| crystal | case | functional | remark | zero-point energy correction to the transition-state energy relative to the free gas and the empty glass [eV] |
|---|---|---|---|---|
| amorphous SiO2 with one OH group to six Si (modelled as Si36O75H6) | reaction Si-OH + HBr → Si-Br + H2O of one molecule with one Si-OH bond, at one 1.61 Å bond picked for a low transition state, with the attacked Si bonded to 4 O, and the leaving O to 1 H and 1 Si at an angle of 125° to the bond | r2SCAN+rVV10 | the glass is a bond-switching model; the highest of 2 saddles | 0.16 |
| hydrogenated amorphous silicon carbonitride (SiCN:H) with 21% H (modelled as Si46N32C26H28) | reaction Si-C + H2 → Si-H + H-C of one molecule with one Si-C bond, at one 2.09 Å bond picked for a low transition state, with the attacked Si bonded to 2 N and 2 C, and the leaving C to 1 H and 3 Si at angles of 101°, 111° and 129° to the bond | r2SCAN+rVV10 | the glass is a bond-switching model; other bonds change too; this glass's gap and easiest reactions may be those of defects | 0.15 |